Calculated properties

| compound | symmetry | case | method | result |
|---|---|---|---|---|
| orthorhombic ZrTaSi2Te2 | Imma, No. 74 | - | rVV10 | density of electronic states g(E) within roughly 0.4 eV on either side of the Fermi level 0.338 states/eV per atom; Voigt–Reuss–Hill shear modulus 34.34 GPa; polycrystalline Young's modulus (Hill) 85.33 GPa; highest zone-center phonon frequency of the computed cell 364.8 1/cm; ΔE_mix vs. P4/nmm TaSiTe and P4/nmm ZrSiTe 4.043 meV/atom; Poisson's ratio (Hill) 0.242 |
| tetragonal Ba5Ca | P4/mmm, No. 123 | - | HSE06 hybrid DFT | density of electronic states g(E) within roughly 0.4 eV on either side of the Fermi level 1.219 states/eV per atom |
| tetragonal W2Mo2Si5Ge3 | I4mm, No. 107 | - | HISS | density of electronic states g(E) within roughly 0.4 eV on either side of the Fermi level 0.064 states/eV per atom; ΔE_mix vs. P4/mmm WMoGe4 and P4/mmm WMoSi4 20.79 meV/atom |
| triclinic Cr4Mg | P-1, No. 2 | - | DFT (PBEsol) | density of electronic states g(E) within roughly 0.4 eV on either side of the Fermi level 0.912 states/eV per atom |
| Ta2NbSi | Ama2 | - | HSE06 hybrid DFT | density of electronic states g(E) within roughly 0.4 eV on either side of the Fermi level 0.766 states/eV per atom; highest zone-center phonon frequency of the computed cell 265.7 1/cm |
| orthorhombic Sc4InAl | Amm2, No. 38 | - | r2SCAN meta-GGA | density of electronic states g(E) within roughly 0.4 eV on either side of the Fermi level 1.070 states/eV per atom |
| Co2RhNi3Mg6 | Immm | +2% biaxial strain in the (001) plane | vdW-DF-cx | density of electronic states g(E) within roughly 0.4 eV on either side of the Fermi level 0.943 states/eV per atom; energy difference ΔE with respect to the unstrained lattice 6.707 meV/atom; avg. in-plane stress (+ = tension) 3.885 GPa |
| monoclinic Zr6AlGa2N3 | C2/m, No. 12 | - | HSE06 hybrid DFT | density of electronic states g(E) within roughly 0.4 eV on either side of the Fermi level 0.301 states/eV per atom |
| BaSrIn2O6 | Fm-3m | - | HSE06 hybrid DFT | density of electronic states g(E) within roughly 0.4 eV on either side of the Fermi level 0.478 states/eV per atom; Voigt–Reuss–Hill shear modulus 52.40 GPa; polycrystalline Young's modulus (Hill) 137.6 GPa; highest zone-center phonon frequency of the computed cell 669.8 1/cm; Poisson's ratio (Hill) 0.313; aggregate compressional wave velocity VP 5.514 km s⁻¹ |
| monoclinic Ta3NbC2Se4 | Cm, No. 8 | - | r2SCAN+D3(BJ) | density of electronic states g(E) within roughly 0.4 eV on either side of the Fermi level 0.207 states/eV per atom; highest zone-center phonon frequency of the computed cell 619.2 1/cm; ΔE_mix vs. R-3m Nb2CSe2 and R-3m Ta2CSe2 -2.614 meV/atom |
| tetragonal MgY3Si2 | P4/mmm, No. 123 | - | MS-B86bl | density of electronic states g(E) within roughly 0.4 eV on either side of the Fermi level 0.796 states/eV per atom |
| Zr6ScGa2N3 | C2/m | - | HSEsol | density of electronic states g(E) within roughly 0.4 eV on either side of the Fermi level 0.582 states/eV per atom |